Crystal & Case & Method & Remark & Shortest Cl_ads–Zn_surf bond distance [angstrom] & Shortest Ta_ads–O_surf bond distance [angstrom] & Largest adsorption-induced change in Ta-Cl bond length [angstrom] \\
\hline
TaCl5 on the wurtzite ZnO (10-10) surface, bare & adsorbed as the whole molecule, 0.75 per square nanometre & r2SCAN+rVV10 & at best metastable, as a reacted form is lower in r2SCAN+rVV10; a bond of the surface opens & 2.23 & 1.88 & 0.380 \\